DFT results

YAuCuSi2, (100) film, about 10 Å thick, with Cd for the outermost Au by vdW-DF3-opt2 → E_vac − E_F 4.58 eV
BaSr2Ti3O9 in P-3m1, Hf substituting for Ti (site 1 of 2), 1 in 6 by PET-MAD-S 1.6 (machine-learned potential) → energy of substitution -0.78 eV